First-principles data

Q: What does HSEsol give for orthorhombic RuCo2NiRh2Al6 (Pmm2)?
A: The cell volume per atom is 12 A^3/atom.

Task: estimate the DFT (r2SCAN) result for In3TiSn2O6 (C2/m) (C2/m order with 67% unlike pairs).
Answer: cell volume per atom 15 A^3/atom

Task: estimate the DFT-PBEsol result for tetragonal intermetallic RhCoAl2 (P4/mmm) (P4/mmm-type order, 67% pairs of dissimilar atoms).
Answer: cell volume per atom 12 A^3/atom

Task: estimate the DFT (LDA) result for tetragonal ordered In0.5Al0.5Se (P4/mmm).
Answer: cell volume per atom 22 A^3/atom